DFT results

hexagonal InPdBa [#189], (10-10) facet, thickness t = 20.1 Å
functional: DFT-r2SCAN
density of states within about 0.2 eV of the Fermi energy: 0.514 states/eV per atom

cubic HgKRbTe [#216], strontium on the potassium site, substitution level 1/8
functional: DFT-PBEsol
remark: doubtful: the moment doesn't fit the electron count, so bands are partly filled on this k-mesh
net μ_spin per cell: 0.628 μB
maximum site-projected spin moment: 0.026 μB

orthorhombic MoTa3 [#51], (100) facet, thickness t = 9.2 Å
functional: r2SCAN+SOC
remark: doubtful: it includes the strain energy of another functional's geometry
E_surf: 2.7 J/m²

monoclinic CrVTi4N6 [#12], neutral titanium vacancy defect (site 1 of 2), 24-site supercell, all Δμ = 0 relative to the elemental phases
functional: DFT-PBEsol
E_form: 3.2 eV

rhombohedral CaS2C2O6F6 [#148], 2D slab, 2-layer slab
functional: optB86b-vdW
ionization potential (IP): 8.1 eV

tetragonal InPtMg2Sr [#107], neutral strontium vacancy defect, 25-site supercell, all Δμ = 0 relative to the elemental phases
functional: DFT-HSE06
remark: doubtful: it includes the strain energy of another functional's geometry
E_form: 1.8 eV

trigonal Al4In2P5As [#156], neutral aluminum vacancy defect (site 3 of 4), simulation box of 48 atoms
functional: DFT-PBEsol
remark: doubtful: the moment doesn't fit the electron count, so bands are partly filled on this k-mesh
net μ_spin per cell: 1.15 μB
maximum site-projected spin moment: 0.175 μB

monoclinic Hf2VSeS5 [#8]
functional: r2SCAN+rVV10
formation energy per atom: -1.5 eV per atom

Ru8Si3Ge9 [P1]
functional: PET-MAD-S 1.6 (machine-learned potential)
remark: doubtful: the cells may differ in a second way, such as a distortion that only some of them made, so their differences needn't come from the stated change
E_mix (ref. Ru2Ge3 and Ru2Si3, both P-4c2): 10.65 meV atom⁻¹

tetragonal Co2CuTe4 [#141], bromine on the tellurium site, substitution level 1/16
functional: DFT-HSE06
ΔE_sub: 0.0 eV

orthorhombic V2B3 [#63]
functional: TM
remark: doubtful: it includes the strain energy of another functional's geometry
formation energy per atom: -0.9 eV per atom
expt.: formation enthalpy = -345.18 kJ/mol, or -0.71551 eV/atom (298 K)

cubic ZnFe4W [#216], neutral iron vacancy defect, simulation box of 24 atoms
functional: DFT-r2SCAN
density of states within about 0.4 eV of the Fermi energy: 0.656 states/eV per atom
spin polarisation near the Fermi level: -5.26 %
net μ_spin per cell: 29.4 μB
maximum site-projected spin moment: 2.559 μB

hexagonal SnNiPd [#189], (10-10) facet, thickness t = 6.1 Å
functional: DFT-PBEsol
E_surf: 1.6 J/m²

tetragonal Mg4Ca8Sr [#139], barium on the calcium site (12-fold site), 12.5% Ba substitution
functional: optB88-vdW
density of states within about 0.4 eV of the Fermi energy: 1.076 states/eV per atom

Y2TeSe [P4mm], (110) surface, 11.6 Å film
functional: DFT-HSE06
remark: doubtful: it includes the strain energy of another functional's geometry
E_surf: 0.3 J/m²

rhombohedral Sn2Se3 [#166], neutral tin vacancy defect, simulation box of 35 atoms
functional: rVV10
density of states within about 0.4 eV of the Fermi energy: 0.447 states/eV per atom